CoPtNi3Al3 in Amm2 by HSE06 → E_form -0.5 eV/atom